DFT results

Task: estimate the r²SCAN+rVV10 result for ZrC(100) with a VNi3(001) overlayer.
Answer: ideal work of separation (W_sep) 4.43 J m⁻², closest atomic contact across the interface 2.03 angstrom and contact potential Vc 0.77 eV

Task: estimate the r²SCAN+rVV10 result for Au(100) with a ZrN(100) overlayer.
Answer: ideal work of separation (W_sep) 2.23 J m⁻², closest atomic contact across the interface 2.79 angstrom and contact potential Vc -3.01 eV